first transition state in the aqueous cleavage of the Si-C bond of Si(NH2)3-CH2SiH3 (a cluster model of SiCN) by acid hydrolysis with H3O⁺, 3 further explicit waters, etchant at 1 mol/L, associative path; at this point: Si-O forms and 2 H transfers; ωB97M-V/SMD//B3LYP-D4; Si-C Wiberg bond order (bond to the leaving group) 0.79; charge of the central Si in Knizia's intrinsic atomic orbital scheme 1.67 e; intrinsic atomic orbital (IAO) charge of the departing carbon -1.11 e; Si-O Wiberg bond order (forming bond) 0.38